First-principles data

At the r²SCAN+rVV10 level, a Cu_Ni center (6-fold site) in ordered Ba0.5Ca0.5Ni2Ge (P-6m2) (sublattice concentration 1/16) shows a density of electronic states g(E) within roughly 0.4 eV on either side of the Fermi level of 0.584 states/eV per atom.
According to DFT (LDA), BaPb3 (R-3m) has a density of electronic states g(E) within roughly 0.4 eV on either side of the Fermi level of 0.501 states/eV per atom.
At the hybrid DFT (HSE06) level, a B_C center in V4C2PS (P-6m2) (sublattice concentration 1/8) shows a density of electronic states g(E) within roughly 0.4 eV on either side of the Fermi level of 0.382 states/eV per atom.
According to TM, RuCo2Rh3Al6 (Pmm2) has a density of electronic states g(E) within roughly 0.4 eV on either side of the Fermi level of 0.280 states/eV per atom.
According to DFT-PBEsol, the Sc-Pd-Ga compound ScPdGa4 (P21/m) has a density of electronic states g(E) within roughly 0.4 eV on either side of the Fermi level of 0.302 states/eV per atom.
According to DFT-PBEsol, a Pb_Si center in barium platinum silicide Ba2Pt5Si (I4mm) (sublattice concentration 1/4) has a density of electronic states g(E) within roughly 0.4 eV on either side of the Fermi level of 0.378 states/eV per atom.
According to r²SCAN+rVV10, the Sc-Ir-Co compound Sc3Ir2Co (Cmmm) has a density of electronic states g(E) within roughly 0.4 eV on either side of the Fermi level of 0.273 states/eV per atom, a spin polarisation in the vicinity of the Fermi level of 18.23 % and a maximum spin magnetic moment on a single atom of 1.256 μB.
At the DFT (LDA) level, a Ni_Pt center in Sr-Pt-Pd compound Sr2PtPd3 (R-3m) (sublattice concentration 1/4) shows a density of electronic states g(E) within roughly 0.4 eV on either side of the Fermi level of 0.523 states/eV per atom.
According to DFT (LDA), an Ag_Rh center (next to 6 Al and 3 U) in U-Rh-Al compound URhAl (P-62m) (sublattice concentration 1/9) has a density of electronic states g(E) within roughly 0.4 eV on either side of the Fermi level of 1.847 states/eV per atom, a spin polarisation in the vicinity of the Fermi level of 51.25 %, a net spin magnetisation per cell of 15.14 μB and a maximum spin magnetic moment on a single atom of 1.589 μB.
At the OFR2 level, Mn substituting for Fe in ZrFe4Au (F-43m) (1 in 16) shows a density of electronic states g(E) within roughly 0.4 eV on either side of the Fermi level of 0.809 states/eV per atom, a spin polarisation in the vicinity of the Fermi level of -40.45 %, a net spin magnetisation per cell of 34.87 μB and a maximum spin magnetic moment on a single atom of 2.919 μB.
At the BEEF-vdW level, Hf substituting for Ti in TiAu (P4/mmm) (1 in 16) shows a density of electronic states g(E) within roughly 0.4 eV on either side of the Fermi level of 1.265 states/eV per atom.
According to HSE12s, a Ca_La center in Sr-La-Au-In compound SrLaAuIn (F-43m) (sublattice concentration 1/8) has a density of electronic states g(E) within roughly 0.4 eV on either side of the Fermi level of 0.592 states/eV per atom.
At the HSEsol level, a W_Sc center in scandium telluride ScTe2 (C2/m) (sublattice concentration 1/10) shows a density of electronic states g(E) within roughly 0.4 eV on either side of the Fermi level of 0.255 states/eV per atom.
According to optB88-vdW, RhNi3Al4 (P4/mmm) has a density of electronic states g(E) within roughly 0.4 eV on either side of the Fermi level of 0.459 states/eV per atom.
At the DFT-PBEsol level, an O_i^{×} center in Mg-Au compound Mg7Au (Fm-3m) (64-atom host supercell) (remark: doubtful) shows a density of electronic states g(E) within roughly 0.4 eV on either side of the Fermi level of 0.456 states/eV per atom.
According to SG4, ordered Sn0.1875Ge0.8125 (Cm) has a density of electronic states g(E) within roughly 0.4 eV on either side of the Fermi level of 0.129 states/eV per atom.
According to optB88-vdW, Hf2TaS3Se3 (P3m1) has a density of electronic states g(E) within roughly 0.4 eV on either side of the Fermi level of 0.278 states/eV per atom.
At the WC level, a H_i^{×} center in Y3GeTe2 (P-3m1) (24-atom host supercell) shows a density of electronic states g(E) within roughly 0.4 eV on either side of the Fermi level of 0.317 states/eV per atom.
According to DFT (r2SCAN), a S_O center in radium scandium platinum oxide Ra2ScPtO6 (Fm-3m) (sublattice concentration 1/24) has a density of electronic states g(E) within roughly 0.4 eV on either side of the Fermi level of 0.554 states/eV per atom.
According to DFT-PBEsol, a Zn_Hf center in rock-salt HfN (sublattice concentration 1/16) has a density of electronic states g(E) within roughly 0.4 eV on either side of the Fermi level of 0.280 states/eV per atom.
According to DFT (r2SCAN), BaBi4O6Br2 (I4/mmm) (remark: doubtful) has a density of electronic states g(E) within roughly 0.4 eV on either side of the Fermi level of 0.133 states/eV per atom.
At the DFT-PBEsol level, a Ti_Sc center in Sc-Ni-Al compound Sc2NiAl8 (P4/mmm) (sublattice concentration 1/8) shows a density of electronic states g(E) within roughly 0.4 eV on either side of the Fermi level of 0.341 states/eV per atom.
According to DFT-PBEsol, the Mg-Pt compound Mg5Pt2 (P-1) has a density of electronic states g(E) within roughly 0.4 eV on either side of the Fermi level of 0.369 states/eV per atom.
At the DFT (LDA) level, a Cd_Ca center (14-fold site) in Ca-Mg-Ga compound Ca5MgGa2 (Fmmm) (sublattice concentration 1/20) shows a density of electronic states g(E) within roughly 0.4 eV on either side of the Fermi level of 0.875 states/eV per atom.